According to hybrid DFT (HSE06), KFeZnAs2 (space group I-4m2) has a calculated electronic band gap of 0.68 eV. According to GW (G0W0 from r²SCAN), BaBiAuO2 (space group Cmcm) (start: r²SCAN) has a calculated electronic band gap of 2.99 eV. At the DFT (r2SCAN) level, CsCuO (space group Cmcm) shows a calculated electronic band gap of 1.31 eV. According to DFT (r2SCAN), Al2HfO5 (space group P2/m) has a calculated electronic band gap of 3.77 eV.